Computed values

| formula | symmetry | system | functional | remark | volume [A^3/atom] |
|---|---|---|---|---|---|
| ordered AlP0.5As0.5 | P-4m2 | +1.2% (001) biaxial strain | PET-MAD-S 1.6 (machine-learned potential) | - | 22.0 |
| ordered GaSe0.875S0.125 | P3m1 | - | PET-MAD-S 1.6+D3(BJ) (machine-learned potential) | - | 24.0 |
| TaW2MoN4 | Amm2 | - | PBEsol | - | 10.2 |
| L21-TiNi2Al | - | - | PET-OMat-S (machine-learned potential) | - | 12.7 |
| MnCo3 | P4/mmm | +2% (001) biaxial strain | MEAM (force field) | - | 11.3 |
| AgInBi | Imm2 | uniaxially strained by +2% along [010] | WC | - | 24.5 |
| ZrWSe4 | P2/m | - | r2SCAN+rVV10 | - | 22.6 |
| SbNbCl4I4 | Imm2 | - | PBE+D3(BJ) | - | 31.8 |
| Zn2SSe | P-4m2 | +1.5% biaxial strain in the (001) plane | CHGNet 0.3.0+D3(BJ) (machine-learned potential) | - | 21.1 |
| ordered Ta0.25Nb0.75N | P-6m2 | - | PET-OMAD-S (machine-learned potential) | - | 10.7 |
| L21 Co2MnGa | - | uniaxially strained by +4.5% along [110] | SevenNet-l3i5 (machine-learned potential) | - | 11.8 |
| LiCaMg2 | P4/mmm | +2.4% (001) biaxial strain | PBEsol | - | 25.9 |
| CaBGeN | P4/nmm | - | PBEsol | - | 13.8 |
| Sn2CO6 | C222 | - | MACE-MPA-0+D3(BJ) (machine-learned potential) | doubtful: it relaxed to a cell whose proportions differ from the given one's by over 8% | 16.5 |
| In4Se3S | P3m1 | - | SevenNet-0+D3(BJ) (machine-learned potential) | - | 28.9 |
| GaAl7As8 | C2/m | - | PET-OMAD-S (machine-learned potential) | - | 18.2 |